Calculated properties

When the reaction CH2CH(C)O* → CH2CHO* + C* on Mo(321) is calculated with harmonic transition-state theory on r²SCAN+rVV10//rev-vdW-DF2 (remark: the same calculation in rev-vdW-DF2 missed its lab check on barriers), the log10 of the forward rate constant in s⁻¹ (200 °C) is 6.8, the log10 of the forward rate constant in s⁻¹ (300 °C) is 7.9, the log10 of the forward rate constant in s⁻¹ (400 °C) is 8.7 and the log10 of the backward rate constant in s⁻¹ (300 °C, per site at unit coverages) is 6.3. We ran harmonic transition-state theory on rev-vdW-DF2 on the reaction Mo((CH3)3CN)2(N(CH3)2)* → Mo((CH3)3CN)2* + N(CH3)2* on Si-terminated Mo3Si(110) (remark: this method missed its lab check on barriers) and found that its log10 of the forward rate constant in s⁻¹ (200 °C) is 7.8, its log10 of the forward rate constant in s⁻¹ (300 °C) is 8.6, its log10 of the forward rate constant in s⁻¹ (400 °C) is 9.2 and its log10 of the backward rate constant in s⁻¹ (300 °C, per site at unit coverages) is 3.1. When CH3N(CH3)CHC(CH3)O* → CH3N(CH)CH3* + CH3CO* on Ni-terminated δ-Ni2Si(100) (lattice parameters b < a < c) is calculated with harmonic transition-state theory on RPBE//rev-vdW-DF2, the log10 of the forward rate constant in s⁻¹ (200 °C) is 4.4, the log10 of the forward rate constant in s⁻¹ (300 °C) is 6.3, the log10 of the forward rate constant in s⁻¹ (400 °C) is 7.6 and the log10 of the backward rate constant in s⁻¹ (300 °C, per site at unit coverages) is 2.4. We ran harmonic transition-state theory on RPBE//rev-vdW-DF2 on CFO* → CO* + F* on Ir(211) (remark: the saddle is mainly another motion than the bond's breaking) and found that its log10 of the forward rate constant in s⁻¹ (200 °C) is 8.9, its log10 of the forward rate constant in s⁻¹ (300 °C) is 9.6, its log10 of the forward rate constant in s⁻¹ (400 °C) is 10.2 and its log10 of the backward rate constant in s⁻¹ (300 °C, per site at unit coverages) is -1.3.